Sc2YN3 in P2/m, No. 10; DFT (PBEsol); unit-cell edge length a: 5.643 angstrom; cell length b: 3.260 angstrom; lattice parameter c: 7.979 angstrom; lattice angle β of the conventional cell: 90.08 deg
epsilon-FeSi-type NiSi, Bi(Si), Bi doping level: 25%; DFT (PBEsol); unit-cell edge length a: 4.814 angstrom; average of the 7 shortest interatomic distances from the doping site: 2.745 angstrom; volume change per atom: 20.50 %